{"formula": "Ga₃PAs₂", "sg": "P3m1, No. 156", "case": "at the lattice parameters of Al₃PAs₂", "xc": "DFT-LDA", "calculated smallest direct gap [eV]": 0.672}
{"formula": "InBAl₂P₄", "sg": "Pmm2, No. 25", "xc": "HSE06@PBE", "calculated smallest direct gap [eV]": 1.319}
{"formula": "RbScO₂", "sg": "P6₃/mmc, No. 194", "case": "ε_biax = -3% in the (0001) plane", "xc": "HSEsol", "calculated smallest direct gap [eV]": 5.562}
{"formula": "HfWO₅", "sg": "Pm, No. 6", "case": "ε_biax = -2% in the (001) plane", "xc": "GGA-PBE", "calculated smallest direct gap [eV]": 0.832}
{"formula": "rhombohedral silver bismuth selenide", "case": "uniaxially strained by +3% along [0001]", "xc": "SCAN", "calculated smallest direct gap [eV]": 1.104}
{"formula": "Mg₃S₂Se", "sg": "P-6m2, No. 187", "xc": "GW (G0W0@PBE)", "calculated smallest direct gap [eV]": 3.226}
{"formula": "In₃Ga₂Al₃N₈", "sg": "P3m1, No. 156", "xc": "r²SCAN", "calculated smallest direct gap [eV]": 0.905}
{"formula": "GaAl₃P₃As", "sg": "Pmm2, No. 25", "xc": "HSE", "calculated smallest direct gap [eV]": 2.259}